Calculated properties

| formula | system | functional | remark | result |
|---|---|---|---|---|
| SiOCH, modeled as methylated amorphous SiO₂ with 2.8 Si-CH₃ and 1.4 OH per nm² | reaction O-H* + AlMe3 → O-AlMe2* + CH4 (AlMe3 = trimethylaluminium), surface cell area 1.45 nm² | HSE06-D3(BJ)//r2SCAN+rVV10 | r2SCAN+rVV10 missed its lab check on barriers; one patch of a glass that a learned potential made; the slab may have a lower form | activation barrier (from the adsorbed state) 0.39 eV; transition-state energy (relative to the separated reactants) -0.64 eV |
| H-terminated Si(100)-(2×1) with one H per dimer atom | reaction Si-H* + HfCp(NMe2)3 → Si-Hf(C5H5)(NMe2)2* + HNMe2 (ligand exchange on a hydrogen-ended surface), 1.18 nm² supercell | rev-vdW-DF2//r2SCAN+rVV10 | not checked against measurements | activation barrier (from the adsorbed state) 0.57 eV; transition-state energy (relative to the separated reactants) -0.07 eV; reverse barrier (from the adsorbed products) 0.37 eV; overall barrier (largest rise from any state to a later one, desorption included) 0.57 eV |